Computed values

Within GGA-PBEsol, Ga$_{2}$Zn$_{4}$La (space group No. 65) is found to have a volume of 17.5 Å³/atom. Pt$_{3}$PdGe$_{8}$ (space group No. 221) was studied in SevenNet-l3i5 (machine-learned potential), where its volume equals 18.4 Å³/atom.